Calculated properties

monoclinic CaTiP2O8 [No. 12], neutral P self-interstitial, cell size N_atoms = 36 | PBEsol | net magnetic moment of the simulation cell (spin only) 1 Bohr magnetons | maximum site-projected spin moment 0.350 Bohr magnetons
rhombohedral KTlI2 [No. 166], substitutional Pb impurity at the Tl site, 1/7 substitution | rVV10 (remark: doubtful: the moment doesn't fit the electron count, so bands are partly filled on this k-mesh) | net magnetic moment of the simulation cell (spin only) 0.753 Bohr magnetons | maximum site-projected spin moment 0.313 Bohr magnetons
monoclinic Fr2Se3 [No. 9], neutral Fr vacancy defect (7-fold site), cell size N_atoms = 30 | r2SCAN+D4 | net magnetic moment of the simulation cell (spin only) 1 Bohr magnetons | maximum site-projected spin moment 0.116 Bohr magnetons
monoclinic GaAl3N3P [No. 8], neutral Ga vacancy defect (next to 4 N), cell size N_atoms = 32 | r2SCAN+D4 (remark: doubtful: the moment doesn't fit the electron count, so bands are partly filled on this k-mesh) | net magnetic moment of the simulation cell (spin only) 2 Bohr magnetons | maximum site-projected spin moment 0.507 Bohr magnetons